Calculations on the (001) surface of Li4PH (I41/a) (9.0 Å film) with MS2 yield an EA of 1.69 eV.

Calculations on the (100) surface of SnO₂ (tin dioxide) (I4/m) (16.2 Å film) with PBE+D3 yield an EA of 6.89 eV. Experimentally, SnO2 (P42/mnm) has an electron affinity of 4.8 eV.

With GGA-PBE, we obtain for the Pb₃CdTe₄(100) surface (C2/m) (14.6 Å film) an EA of 3.30 eV.

Calculations on a thin film exposing the (110) face of CdTe (cadmium telluride) (about 9 Å thick, with Se for the outermost Te) with PBEsol+D3(BJ) yield an EA of 4.47 eV.